First-principles data

Calculations on PtSi2P4 (P2/m, no. 10) with r2SCAN+rVV10 yield an E_form of -0.39 eV/atom. Calculations on AlB (P2/m, no. 10) with DFT-r2SCAN yield an E_form of -0.01 eV/atom. With r2SCAN+rVV10, we obtain for ZrSi2S6 (P21/c, no. 14) an E_form of -1.08 eV/atom. Calculations on Mn8InGa (I4/mmm, no. 139) with DFT-r2SCAN yield an E_form of -0.07 eV/atom. Calculations on YMoSbO7 (P2/c, no. 13) with r2SCAN+rVV10 yield an E_form of -2.41 eV/atom. Calculations on Mg15Mo4O21 (P63/mcm, no. 193) with r2SCAN+U yield an E_form of -2.72 eV/atom. With DFT-r2SCAN, we obtain for PtAu2MoO6 (Pbca) an E_form of -0.95 eV/atom. Calculations on AuAlSi2 (Imm2, no. 44) with DFT-r2SCAN yield an E_form of 0.07 eV/atom.